Simulation summary

When gaseous As(CF3)2⁺ (singlet, rearranged, cation of: bis(trifluoromethyl)arsenic) is calculated with ωB97X-D3(BJ), the shortest As-C distance is 2.050 Å.